bare TiN(100), bis(ethylcyclopentadienyl)ruthenium adsorbed on a full inhibitor layer of dichlorodimethylsilane (bound by SiMe2Cl2 → SiC2H6Cl* + Cl*; 1.7 per nm²), less one molecule per cell,, 1.78 nm² cell, gas at 10 Pa by transition-state theory on optB88-vdW//r²SCAN+rVV10 (remark: not checked against measurements; with estimated vibrations) -> log₁₀ of the equilibrium fractional surface coverage of the undissociated molecule at 250 °C, reactions excluded -0.8
amorphous SiO2 surface bearing 4.1 OH groups per nm², tetrakis(dimethylamido)hafnium adsorbed on a full inhibitor layer of 2,2,6,6-tetramethyl-3,5-heptanedione (enol) (bound by Hthd + OH* → C11H19O2* + H2O; 1.4 per nm²), less one molecule per cell,, supercell area 1.45 nm², p_gas = 10 Pa by transition-state theory on HSE06-D3(BJ)//r²SCAN+rVV10 (remark: not checked against measurements; one patch of a glass that a learned potential made; the slab has a lower form; with estimated vibrations) -> log₁₀ of the equilibrium fractional surface coverage of the undissociated molecule at 250 °C, reactions excluded -8.1